{"compound": "HfAu4Ga", "space_group": "Cmmm", "method": "DFT (PBEsol)", "density of states N(E) averaged over approximately E_F ± 0.2 eV [states/eV per atom]": 0.245, "arithmetic mean of the Voigt and Reuss shear moduli [GPa]": 29.72, "VRH Young's modulus [GPa]": 83.90, "direction-averaged Drude plasma frequency [eV]": 4.317, "directionally averaged resistivity–mean free path product [10⁻¹⁶ Ω m²]": 21.46, "VRH Poisson's ratio": 0.411}
{"compound": "AgCu3Ga2", "space_group": "P3m1", "system": "lattice fixed to that of AgCu3Al2", "method": "r2SCAN-L", "density of states N(E) averaged over approximately E_F ± 0.2 eV [states/eV per atom]": 0.297}
{"compound": "copper(I) antimonide (Cu3Sb)", "space_group": "I4/mmm", "method": "HSE06 hybrid DFT", "density of states N(E) averaged over approximately E_F ± 0.2 eV [states/eV per atom]": 0.297, "mean Fermi velocity ⟨v_F⟩ [10⁵ m/s]": 9.556}
{"compound": "Si5C3", "space_group": "R3m", "system": "ε_[0001] = -1%, uniaxial", "method": "HSE12s", "density of states N(E) averaged over approximately E_F ± 0.2 eV [states/eV per atom]": 0.137}